Calculations on CdSiN₂ in P-6m2 (same cell size and shape as ZnSiN₂) with PBE+D2 yield a density of states within about 0.2 eV of the Fermi energy of 0.343 states/eV per atom and a mean magnitude of the group velocity on the Fermi surface of 5.589 10⁵ m/s. Calculations on Ti₂AgCu₃ in P3m1 with WC yield a density of states within about 0.2 eV of the Fermi energy of 0.853 states/eV per atom.